| Compound | Space group | System | Method | Result |
|---|---|---|---|---|
| ordered Mg0.5Hg0.5Se | P1 | Sb-on-Hg substitution (Sb_Hg) (site 1 of 2), 1 in 8 | hybrid DFT (HSE06) | calculated largest E_g near the Fermi energy 1.212 eV; calculated energy gap between occupied and unoccupied states 0.000 eV |
| Ta2Ru5As | Pbam | (100) slab, 8.1 Å film | DFT (PBEsol) | E_surf 2.91 J m⁻² |